We ran PBEsol at r2SCAN's lattice on the Si_Al–Vac_O complex in theta-Al2O3 (charge state +1, 3-fold coordinated O site, C1 symmetry) and found that its mean Si–O distance (defect Si to 3 O neighbours) is 1.709 Å.

We ran RPBE at r2SCAN's lattice on Si on Ge's site next to Y on Ge's site in α-quartz GeO2 (P3121) (charge -1, C1 symmetry) (remark: the structure may be metastable in r2SCAN) and found that its mean Si–O distance (defect Si to 3 O neighbours) is 1.638 Å.